the gas-phase abstraction AlF3 + SiH3 → AlF2 + SiH3F by transition-state theory with Eckart tunneling on ωB97M-V//ωB97X-D3(BJ) => log10 of the per-collision reaction probability at 100 °C in the high-pressure limit -5.8, log10 of the per-collision reaction probability at 200 °C in the high-pressure limit -5.3, log10 of the per-collision reaction probability at 300 °C in the high-pressure limit -5.0, log10 of the per-collision reaction probability at 400 °C in the high-pressure limit -4.7
Σ53 (720)[001] symmetric tilt grain boundary in diamond-cubic Si by DFT (PBEsol) (remark: from thin grains and few k-points, so it can be tenths of an eV off) => position of the highest occupied level relative to the bulk valence band edge -0.17 eV, lowest unoccupied state energy referenced to the bulk conduction-band minimum 0.00 eV
silicon carbide (space group #186), As_Si at a 30° Si-core Shockley partial on the (0001) basal plane, 4H polytype, Burgers vector 1/3⟨1-100⟩, line along ⟨11-20⟩, glide plane (0001), core structure: glide set, with its core atoms paired along the line, one defect per 12.3 Å of line by dielectric-dependent r²SCAN hybrid on r²SCAN geometries (remark: the same calculation in r2SCAN missed its lab check in Si) => binding energy to the dislocation in charge state +1 (positive = attractive) 0.82 eV
Cl overlayer of adatoms on Al-terminated RuAl(100), 1.07 nm² cell by optB88-vdW//rev-vdW-DF2 (remark: not checked against measurements; the surface itself rearranges; at best metastable in rev-vdW-DF2) => mean formation energy per adsorbate at 12.1 per nm², against Cl2(g) -1.82 eV
CH4(ads) → CH3(ads) + H(ads) on CoSi(100) with mixed Co/Si termination by harmonic transition-state theory on rev-vdW-DF2 (remark: this method missed its lab check on barriers) => log10(k1/s⁻¹), forward step, T = 200 °C 5.1, log10(k1/s⁻¹), forward step, T = 300 °C 6.1, log10(k1/s⁻¹), forward step, T = 400 °C 6.9, 300 °C reverse rate constant per site at unit coverages, log10(k/s⁻¹) 8.9, log10 of the reactive sticking coefficient at 300 °C -5.6
Si–Si bond scission by OH⁻ in water for the silicon model cluster Si(OH)F2–SiH3, 3 further explicit waters, etchant at 1 mol/L, an alternative to the lowest path found, associative path by DLPNO-CCSD(T)/CBS//B3LYP-D4 plus ωB97M-V/SMD solvation (remark: this method missed its lab check) => Gibbs free energy barrier at 25 °C (largest rise from the reactants or any preceding minimum) 60.1 kJ mol⁻¹
appearance of F⁺ from gaseous SiHFClBr under electron impact (co-products: SiHClBr + 2 e⁻) by CCSD(T)//ωB97X-D3(BJ) (remark: not checked against measurements) => thermodynamic energy threshold E_thr at 0 K 23.95 eV
gaseous TiBr3I by ωB97X-D3(BJ) => dipole moment μ 0.38 D
IGZO (space group #10), Mn-for-Ga substitution, with its cations ordered, net spin 2 μB at charge +2 and 3 μB at charge +1 by DD-r²SCAN => configuration coordinate displacement ΔQ for the +2/+1 transition 2.45 amu^½ Å, maximum atomic displacement between charge states +2 and +1 0.17 angstrom
disilicon dinitride oxide (space group #36), complex of a N vacancy and a F-for-O substitution, charge +1, spin 1/2, about C1 symmetry, nucleus: F with 1 Si at 1.66 Å, part of the defect, 3.23 Å from the atom with the most spin by PBEsol on HSE06 geometries (remark: this charge is never the stable one; in a test radical the isotropic part was over 25% off the all-electron value) => isotropic ¹⁹F hyperfine coupling constant 119 MHz, anisotropic ¹⁹F hyperfine constant b (A∥ = a + 2b) 16.4 MHz
RhCl2/Rh(111) by r²SCAN+rVV10//rev-vdW-DF2 (remark: the same calculation in rev-vdW-DF2 missed its lab check; the slab's lower magnetic state isn't used) => formation energy, ΔE_form, using solid Rh, HCl gas and H2 gas as references -1.59 eV
diffusion of the Cu self-interstitial along the (112)[1-10] symmetric tilt grain boundary in θ-CuAl2 by r2SCAN meta-GGA (remark: not checked against measurements) => point-defect segregation energy from bulk CuAl2 (negative if exothermic) -1.24 eV
isolated neutral Se–Kr atom pair, lowest electronic state found, relative to the separate atoms by scalar-relativistic PBE0 (remark: not checked against measurements) => two-body interaction energy at 0.7 Å separation 617.0 eV, two-body interaction energy at 0.8 Å separation 371.6 eV, two-body interaction energy at 0.9 Å separation 237.4 eV, two-body interaction energy at 1 Å separation 157.2 eV, two-body interaction energy at 1.1 Å separation 105.5 eV, two-body interaction energy at 1.2 Å separation 70.86 eV
polar Pca2₁ Hf0.5Zr0.5O2 containing Gd on 12.5% of cation sites together with compensating O-site vacancies on 3.12% of O sites, stress-free, one quasi-random Hf14Zr14Gd4O62 cell, uniform polarization reversal through the tetragonal structure by r²SCAN+rVV10 (remark: not checked against measurements; the tetragonal structure is distorted; the reversed state isn't stable) => barrier for reaching the tetragonal structure 24.0 meV per formula unit
H/β-Si3N4(0001) (single adatom, clean surface) by transition-state theory on HSE06//r²SCAN+rVV10 with r²SCAN+rVV10's prefactor (remark: the same calculation in r2SCAN+rVV10 missed its lab check on barriers; the surface is metastable, as it has a lower form) => single-path hopping rate in the most favorable direction at 25 °C 2.4e-25 s⁻¹, single-path hopping rate in the most favorable direction at 100 °C 9.6e-18 s⁻¹, single-path hopping rate in the most favorable direction at 250 °C 4.6e-09 s⁻¹, single-path hopping rate in the most favorable direction at 400 °C 0.00031 s⁻¹
bixbyite indium oxide, interstitial N, in its lowest form at each charge by HSE06 hybrid DFT (remark: the supercell may bias an open shell's anisotropy; not checked against measurements) => lower bound over defect orientations of the formation energy change per unit tensile biaxial strain in the (001) plane, charge +2, Fermi level at VBM -234 meV/%, biaxial strain coefficient of the defect formation energy ((001) plane, tensile positive), highest value over all orientations, charge state +2, Fermi energy at the valence-band edge -44 meV/%, strain derivative of the defect formation energy for uniaxial stress along [110] (tensile strain positive), charge state +2, EF at the VBM, minimum over defect orientations -88 meV/%, max ∂E_form/∂ε for [110] uniaxial stress, tension positive, maximum taken over orientations, charge state q = +2, εF = VBM 13 meV/%